First-principles data

Calculations on NiIr2Cu in C2/m with DFT-r2SCAN yield a net magnetic moment μ of 0.4 μ_B/atom.
With r2SCAN+rVV10, we obtain for Rb3Sc3US8 in R-3m a net magnetic moment μ of 0.0 μ_B/atom.
Calculations on tetragonal Cs$_{2}$RhF$_{6}$ in I4/mmm with DFT-r2SCAN yield a net magnetic moment μ of 0.1 μ_B/atom.
With DFT-r2SCAN, we obtain for orthorhombic MnAl in Pmma a net magnetic moment μ of 0.0 μ_B/atom.
Calculations on Na3Mn2InSe6 in C2/m with DFT-r2SCAN yield a net magnetic moment μ of 0.7 μ_B/atom.
With r2SCAN+rVV10, we obtain for OsBr4 in Pbca a net magnetic moment μ of 0.0 μ_B/atom.
Calculations on Rh6PtSn in C2/m with DFT-r2SCAN yield a net magnetic moment μ of 0.1 μ_B/atom.
With DFT-r2SCAN, we obtain for orthorhombic MnAu$_{14}$Sb in Amm2 a net magnetic moment μ of 0.0 μ_B/atom.
Calculations on LaMn2GeSi in I4mm with DFT-r2SCAN yield a net magnetic moment μ of 0.0 μ_B/atom.
With r2SCAN+U, we obtain for triclinic Co$_{2}$Fe$_{3}$Sn(PO$_{4}$)$_{6}$ in P1 a net magnetic moment μ of 0.1 μ_B/atom.
Calculations on tetragonal GdCuAl$_{3}$ in I4mm with DFT-r2SCAN yield a net magnetic moment μ of 0.0 μ_B/atom.
Calculations on rhombohedral TlBa$_{7}$(BO$_{3}$)$_{6}$ in R$\bar{3}$ with DFT-r2SCAN yield a net magnetic moment μ of 0.0 μ_B/atom.